First-principles data

[HSE06 on r²SCAN geometries] reduced-density amorphous InGaZnO₄ (ρ = 5.53 g cm⁻³), O atom (bonded to 2 Ga and 1 Zn; 2.57 Å from the defect) at an O vacancy holding one H (charge +1; as H on metal; the missing O was bonded to 1 Ga and 2 Zn; nearest metals Ga at 1.7 Å, Zn at 2.0 Å, Ga at 3.0 Å, Zn at 3.1 Å and Ga at 3.7 Å) (remark: such values missed their lab check; a learned potential made the glass; the sign means little, as η is near 1): ¹⁷O quadrupole coupling constant (C_Q) = 4.53 MHz